DFT-r2SCAN predicts that neutral H at an interstitial site in Ti6Co5 (No. 65) (simulation box of 33 atoms) has a density of states within about 0.4 eV of the Fermi energy of 0.719 states/eV per atom and a spin polarization around the Fermi energy of 43.90 %.
DFT-PBEsol predicts that Au8In (No. 12) has a density of states within about 0.4 eV of the Fermi energy of 0.300 states/eV per atom.
r2SCAN+SOC predicts that a neutral Al interstitial in Sc3PtGa2Al3 (P-62m) (27-atom cell) has a density of states within about 0.4 eV of the Fermi energy of 0.361 states/eV per atom.
BEEF-vdW gives Zn incorporated on the Ta sublattice (site 2 of 2) in 4Hb-tantalum disulfide (No. 194) (1 out of 12) a density of states within about 0.4 eV of the Fermi energy of 0.478 states/eV per atom.
mBEEF predicts that Br substituting for S in WC-type HfS (P-6m2) (1 in 18) has a density of states within about 0.4 eV of the Fermi energy of 0.242 states/eV per atom.
HISS gives AuAg5In2 (No. 55) a density of states within about 0.4 eV of the Fermi energy of 0.237 states/eV per atom.
DFT-PBEsol predicts that Mn incorporated on the Ru sublattice in SrRu2SiP (No. 107) (1 out of 10) has a density of states within about 0.4 eV of the Fermi energy of 0.494 states/eV per atom, a spin polarization around the Fermi energy of -10.51 %, a net spin magnetization integrated over the cell of 1.397 Bohr magnetons and a largest atomic spin magnetic moment of 1.419 Bohr magnetons.
DFT-HSE06 predicts that neutral antisite In on the Au sublattice (site 1 of 5) in Au12CuIn3 (No. 123) (simulation box of 32 atoms) (remark: doubtful) has a density of states within about 0.4 eV of the Fermi energy of 0.295 states/eV per atom.
DFT-r2SCAN gives C incorporated on the S sublattice in NaCl-type scandium monosulfide (1 out of 16) a density of states within about 0.4 eV of the Fermi energy of 0.518 states/eV per atom.
DFT-HSE06 gives FeIr3 (P4/mmm) a density of states within about 0.4 eV of the Fermi energy of 0.712 states/eV per atom and a largest atomic spin magnetic moment of 3.644 Bohr magnetons.
DFT-HSE06 predicts that La2AlSi (No. 26) has a density of states within about 0.4 eV of the Fermi energy of 0.712 states/eV per atom.
DFT-PBEsol predicts that Mg2PdAu4Zn (No. 123) has a density of states within about 0.4 eV of the Fermi energy of 0.296 states/eV per atom.
HSEsol predicts that Ni3Bi2Se2 (I213) has a density of states within about 0.4 eV of the Fermi energy of 0.228 states/eV per atom.
DFT-PBEsol gives Ag substituting for Al (site 4 of 4) in Mo3Al8 (C2/m) (1 in 24) a density of states within about 0.4 eV of the Fermi energy of 0.343 states/eV per atom.
optB88-vdW predicts that Pb incorporated on the Ge sublattice in copper germanium telluride (No. 8) (1 out of 5) has a density of states within about 0.4 eV of the Fermi energy of 0.295 states/eV per atom.
DFT-PBEsol gives Cs2AgPbCl6 (No. 139) a density of states within about 0.4 eV of the Fermi energy of 0.154 states/eV per atom.
SG4 predicts that Hf3RuCu2 (P4/mmm) has a density of states within about 0.4 eV of the Fermi energy of 0.830 states/eV per atom.
DFT-r2SCAN gives Co incorporated on the Ir sublattice in La2IrPd (No. 123) (1 out of 8) a density of states within about 0.4 eV of the Fermi energy of 0.586 states/eV per atom.
DFT-HSE06 gives Co incorporated on the Al sublattice (11-fold site) in IrAl3 (No. 194) (dopant: Co, 1.85%) a density of states within about 0.4 eV of the Fermi energy of 0.105 states/eV per atom.
DFT-PBEsol gives La2YNi (No. 99) a density of states within about 0.4 eV of the Fermi energy of 1.272 states/eV per atom.
optB88-vdW predicts that Ba4Zn (No. 87) has a density of states within about 0.4 eV of the Fermi energy of 1.099 states/eV per atom.
DFT-r2SCAN predicts that TaPtZn2 (P4mm) has a density of states within about 0.4 eV of the Fermi energy of 0.331 states/eV per atom.
DFT (LDA) predicts that TiMoSe3Te (No. 156) has a density of states within about 0.4 eV of the Fermi energy of 0.397 states/eV per atom.
DFT-HSE06 predicts that a neutral In vacancy defect in BaInP (No. 129) (simulation box of 24 atoms) (remark: doubtful: the average over energy may be far from the value at the Fermi level itself, and can even change the other way) has a density of states within about 0.4 eV of the Fermi energy of 0.355 states/eV per atom.